{"compound": "gamma-ZrNiH3", "method": "r2SCAN", "H s-projected DOS at the Fermi energy [per eV per atom of any kind]": 0.012}
{"compound": "cubic lithium palladium copper hydride Li2PdCuH6", "space_group": "Fm-3m, no. 225", "method": "r2SCAN", "H s-projected DOS at the Fermi energy [per eV per atom of any kind]": 0.061}
{"compound": "cubic potassium lithium magnesium hydride K2LiMgH6", "space_group": "Fm-3m, no. 225", "method": "r2SCAN", "H s-projected DOS at the Fermi energy [per eV per atom of any kind]": 0.272}
{"compound": "YRuCdH6", "space_group": "R3m", "method": "r2SCAN", "H s-projected DOS at the Fermi energy [per eV per atom of any kind]": 0.027}